PBEsol predicts that Ba2LaVO6 (Cmc21) has a cell volume per atom of 17.9 A^3/atom. PBEsol gives Li3Ga (Fm-3m) a cell volume per atom of 15.6 A^3/atom.